DFT results

Compound & Symmetry & Functional & Remark & ΔE$_{mix}$ vs. P31m MgZn$_{5}$Se$_{4}$Te$_{2}$ and P31m MgHg$_{5}$Se$_{4}$Te$_{2}$ [meV/atom] \\
\hline
Hg$_{4}$ZnMgSe$_{4}$Te$_{2}$ & Cm, monoclinic & sX-LDA & doubtful: it includes the strain energy of another functional's geometry & -3.099 \\